compound; symmetry; system; theory; result
BN; P-6m2; -1.6% biaxial strain in the (0001) plane; GFN1-xTB (tight binding); "strain energy Es 16.68 meV atom⁻¹; average in-plane stress (tensile positive) -18.75 GPa"
NaCrTeS4; P2/m; -4.5% uniaxial strain along [010], other dimensions held; SevenNet-0 (machine-learned potential); "strain energy Es 8.700 meV atom⁻¹; uniaxial stress σ (positive in tension) -2.675 GPa"
CrCl3 (chromium(III) chloride); -; 2D sheet, in-plane strain: +3%, biaxial; SevenNet-l3i5 (machine-learned potential); "strain energy Es 10.96 meV atom⁻¹; mean in-plane stress (σxx + σyy)/2 (negative in compression) 1.423 N/m"
ordered Ba0.5Sr0.5HfO3; P4/mmm, no. 123; sheared by +4.5% between the [110] and [001] axes; PBE; "strain energy Es 7.803 meV atom⁻¹; shearing stress 3.846 GPa"
TiTa2W3; P2/m; +2.4% biaxial strain in the (100) plane; PET-MAD-S 1.6 (machine-learned potential); "strain energy Es 17.42 meV atom⁻¹; average in-plane stress (tensile positive) 6.951 GPa"
ordered W0.75Mo0.25Se2; Pmm2, no. 25; +3.6% [010] uniaxial strain; PET-OMat-S+D3(BJ) (machine-learned potential); "strain energy Es 3.790 meV atom⁻¹; uniaxial stress σ (positive in tension) 1.555 GPa"
Al2AsSb; R3m; -2% uniaxial strain along [11-20]; PBEsol; "strain energy Es 2.984 meV atom⁻¹; uniaxial stress σ (positive in tension) -1.828 GPa"
PbHgSeTe; P6_3mc, no. 186; +0.8% (0001) biaxial strain; PBE+D3(BJ); "strain energy Es 0.691 meV atom⁻¹; average in-plane stress (tensile positive) 0.398 GPa"